Simulation summary

TiAgAl2 [P4mm]
functional: PBEsol+SOC
calculated band gap: 0.00 eV

RuMnYP<sub>2</sub> [I-4m2]
functional: MACE-MPA-0 (machine-learned potential)
highest zone-centre vibration of the computed cell: 326.6 cm⁻¹

PdRh<sub>3</sub>Ca<sub>2</sub> [R-3m]
functional: PET-OMat-S (machine-learned potential)
elastic constant C44: 53.92 GPa
Poisson's ratio (Hill average): 0.298
longitudinal speed of sound in a polycrystal: 5.016 km/s
transverse speed of sound in a polycrystal: 2.691 km/s
elastic Debye temperature: 339.8 K

Sr<sub>3</sub>Ba<sub>3</sub>As<sub>2</sub>PBr<sub>3</sub> [Cm]
functional: MS2
calculated smallest direct gap: 1.642 eV

Ag<sub>5</sub>Nb [P4/mmm]
functional: DFT-HSE06
density of states within about 0.2 eV of the Fermi level: 0.455 states/eV per atom
elastic constant C11: 179.7 GPa
elastic constant C12: 62.11 GPa
elastic constant C13: 84.65 GPa
elastic constant C33: 133.4 GPa
elastic constant C44: 42.95 GPa

In<sub>2</sub>GaAs<sub>2</sub>Bi [Cm]
functional: DFT-r2SCAN
volume: 29.4 Å³ per atom

Nb<sub>3</sub>As [Pm-3n]
functional: optPBE-vdW
lowest optical phonon at the zone centre (negative if imaginary): 129.2 cm⁻¹

Pb<sub>2</sub>BaF<sub>6</sub> [Immm], at 10 gigapascals
functional: MGGAC
calculated band gap: 4.51 eV

La<sub>2</sub>Cd<sub>2</sub>Sb<sub>2</sub>N [I4/mmm]
functional: PET-OMAD-S (machine-learned potential)
remark: without LO-TO splitting
highest zone-center phonon: 418 cm⁻¹

bcc molybdenum, under biaxial strain of +1.6% in the (110) plane, other dimensions fixed
functional: MEAM (force field)
energy relative to the unstrained cell: 14.60 meV/atom
mean in-plane stress, positive in tension: 9.020 GPa

In2AlSbAs2 [P3m1]
functional: PET-MAD-S 1.6 (machine-learned potential)
elastic constant C44: 24.42 GPa
Poisson's ratio (Hill average): 0.294
Vickers hardness (empirical estimate): 3.961 GPa
longitudinal speed of sound in a polycrystal: 4.186 km/s
transverse speed of sound in a polycrystal: 2.260 km/s
elastic Debye temperature: 246.0 K

CuNbTi [P4/nmm]
functional: DFT-PBEsol
remark: without LO-TO splitting
highest zone-center phonon: 272 cm⁻¹

SrPbHf2O6 [Imm2], -1% uniaxial strain along [001]
functional: DFT-PBEsol
remark: without LO-TO splitting
highest zone-center phonon: 802 cm⁻¹

Lu4S4TeSe [C2/m]
functional: DFT (LDA)
remark: doubtful: it includes the strain energy of another functional's geometry
formation energy: -1.92 eV per atom

CdSrBaCl<sub>6</sub> [Imm2]
functional: DFT-PBEsol
remark: doubtful
hole mass (harmonic mean over directions): 1.504 m_e

RuYGe<sub>3</sub> [I4mm]
functional: DFT-PBEsol
bulk modulus: 113 GPa

In<sub>2</sub>AgLiSeS<sub>3</sub> [P1]
functional: DFT-PBEsol
electron effective mass: 0.16 electron masses

PdV<sub>2</sub>N [P6<sub>3</sub>/mmc]
functional: DFT-PBEsol
remark: without LO-TO splitting
highest zone-center phonon: 661 cm⁻¹

Ni<sub>3</sub>Ca<sub>2</sub>SrSi<sub>6</sub> [C2/m]
functional: MACE-MPA-0 (machine-learned potential)
volume: 17.9 Å³ per atom

BiLi<sub>2</sub>K [R-3m]
functional: PET-OMAD-S+D3(BJ) (machine-learned potential)
remark: without LO-TO splitting
highest zone-center phonon: 368 cm⁻¹

InNbO<sub>4</sub> (indium niobate) [Pnc2], (001)-plane biaxial strain: +1.2%
functional: DFT-PBEsol
static dielectric constant: 22.0

GaZn<sub>2</sub>CuTe<sub>4</sub> [I-42m], (100)-plane biaxial strain: +0.8%
functional: MACE-MPA-0 (machine-learned potential)
energy relative to the unstrained cell: 0.644 meV/atom
mean in-plane stress, positive in tension: 0.438 GPa

CuKS [P-6m2]
functional: revTPSS
calculated smallest direct gap: 0.559 eV

Heusler Co2FeIn [Fm-3m]
functional: SCAN
remark: doubtful: it includes the strain energy of another functional's geometry
formation energy: -0.01 eV per atom

Cd<sub>2</sub>Na<sub>2</sub>SSe<sub>2</sub> [C2/m]
functional: DFT-r2SCAN
density: 4.082 g/cm³
mean distance to the nearest neighbour: 2.656 Å
lattice constant a: 13.80 Å
lattice constant b: 4.199 Å
lattice constant c: 7.155 Å
β of the conventional cell: 115.3 °

Zn<sub>4</sub>Cd<sub>3</sub>S<sub>6</sub>Se [R3m]
functional: DFT-PBEsol
remark: doubtful
mean electronic relative permittivity: 6.481
long-wavelength refractive index (mean over directions): 2.546

PtRhRuW [Pmmm]
functional: DFT (LDA)
remark: doubtful: it includes the strain energy of another functional's geometry
formation energy: -0.20 eV per atom

NbWSSe3 [P3m1], -0.8% biaxial strain in the (0001) plane
functional: rVV10
remark: without LO-TO splitting
highest zone-center phonon: 368 cm⁻¹

BaTiP2 [R-3m]
functional: PET-OMat-S (machine-learned potential)
shear modulus (Hill average): 38.85 GPa
Young's modulus (Hill average): 98.24 GPa
elastic constant C11: 110.1 GPa
elastic constant C12: 36.86 GPa
elastic constant C13: 51.44 GPa
elastic constant C33: 132.3 GPa

AgAuCl<sub>6</sub> [P312]
functional: MACE-MPA-0 (machine-learned potential)
remark: without LO-TO splitting
highest zone-center phonon: 275 cm⁻¹

Pt<sub>8</sub>Mn [I4/mmm]
functional: v2-sregTM
density of states within about 0.2 eV of the Fermi level: 1.106 states/eV per atom
spin polarisation near the Fermi level: 21.88 %
largest spin moment on one atom: 3.798 μB

NbLaBa<sub>2</sub>O<sub>6</sub> [R-3], (0001)-plane biaxial strain: +1.6%
functional: DFT-PBEsol
static dielectric constant: 58.8
experimental value: unstrained BaLa0.5Nb0.5O3 (alloy): static permittivity 45 (ceramic, microwave frequency)